Calculated properties

crystal	space group	theory	theoretical smallest direct band-gap energy E<sub>g</sub>,dir [eV]
monoclinic AuOBr	P2<sub>1</sub>/c	HSE06	1.07